[DFT-r2SCAN] Y2Co5Ge4 [Fmmm, orthorhombic]: average Bader charge of Y = 1.73 e, average Bader charge of Co = -0.37 e, average Bader charge of Ge = -0.40 e
[r2SCAN+rVV10] C18H11F [P2_1, monoclinic]: volume = 10.1 Å^3/atom